Computed values

N dangling bond (backed by two Si) with added H near the interface of SiO2 on Si3N4 (model 2), within non-crystalline Si₃N₄, 1.6 Å from interface no. 2; HISS (remark: one site in one model; a lower structure may be missing; not checked against measurements); energy gain on capture of a free H atom (positive if bound) without change of the charge state 0: 4.99 eV; binding energy E_b referenced to an isolated H atom, positive for a bound state, for the Fermi level at the middle of the amorphous Si₃N₄ band gap: 4.00 eV; H binding energy with E_F at the conduction band edge of a-Si₃N₄ (free-atom reference, positive = bound): 1.36 eV
an N vacancy with added H near the interface of Al2SiO5 on GaN(0001), 1.5 Å into the GaN from interface 1, the Ga face, (0001), of GaN against Al2SiO5; HISS (remark: one site in one model; includes a wider rearrangement of the stack; its depth differs with its charge; not checked against measurements); energy gain on capture of a free H atom (positive if bound) without change of the charge state -1: 1.95 eV; energy gain on capture of a free H atom (positive if bound) without change of the charge state -2: 2.74 eV